r²SCAN0 gives Al2B4PAs5 (space group Cm) a calculated Eg of 1.97 eV.

HSE06 hybrid DFT gives ScFeC₂ (space group Amm2) ((001) biaxial strain, ε = -0.8%) a calculated Eg of 0.00 eV.